DFT results

| crystal | symmetry | theory | shear modulus [GPa] | modulus of elasticity [GPa] |
|---|---|---|---|---|
| monazite-type praseodymium orthovanadate | - | r²SCAN | 46 | 121 |
| MnV2O5 | No. 63 | r2SCAN+rVV10 | 66 | 175 |
| Ta3AlC2 MAX phase | - | LDA | 172 | 419 |
| MgVO2 | R-3m | r2SCAN+U | 121 | 295 |
| Zr2Ni2Pd | No. 127 | r²SCAN | 59 | 157 |
| Pt7In | No. 225 | r²SCAN | 55 | 154 |
| Sc3AlN2 | No. 194 | r2SCAN+rVV10 | 102 | 245 |
| Zr2Rh | No. 139 | r²SCAN | 54 | 144 |
| Sr2BiV3O11 | No. 2 | r²SCAN | 30 | 79 |
| Zr10MnBi5 | No. 97 | r²SCAN | 50 | 130 |
| MgTi16Fe15 | Fm-3m | r²SCAN | 108 | 274 |
| Hf2NbC2 | No. 15 | r²SCAN | 132 | 323 |
| Zr4TaAl3 | No. 140 | PBEsol | 46 | 122 |
| Zr16PdAs15 | No. 229 | r²SCAN | 67 | 170 |
| PtCu24Al7 | No. 44 | r²SCAN | 56 | 151 |
| TbPdIn | No. 189 | r²SCAN | 30 | 81 |
| Ag2HgGeSeS3 | No. 7 | r2SCAN+rVV10 | 12 | 34 |
| thorium oxytelluride | No. 129 | r²SCAN | 29 | 68 |
| DyOsB2 | No. 62 | r²SCAN | 137 | 341 |
| Ti2Zn2In | No. 65 | r²SCAN | 69 | 168 |
| Cs12Pb11BeBr24Cl12 | No. 1 | r²SCAN | 7 | 18 |
| Na2Au3Bi5 | No. 36 | r2SCAN+rVV10 | 11 | 30 |
| Sr3Rh2Sn2 | No. 57 | r²SCAN | 28 | 71 |
| K11In6Bi9 | P-1 | r2SCAN+rVV10 | 12 | 31 |
| Sr2PbO4 | Pbam | r²SCAN | 50 | 128 |
| Ca3Ni4Ge4 | No. 71 | r²SCAN | 52 | 132 |
| NaGe2N3 | No. 36 | r²SCAN | 86 | 216 |
| YZr2N3 | No. 164 | r2SCAN+rVV10 | 161 | 392 |
| Ti6Ga2N | No. 123 | r²SCAN | 52 | 140 |
| SrPd2Ga3 | No. 191 | r²SCAN | 41 | 108 |
| BaYMg17 | No. 160 | r²SCAN | 26 | 63 |
| ThGa2 | No. 141 | r²SCAN | 71 | 172 |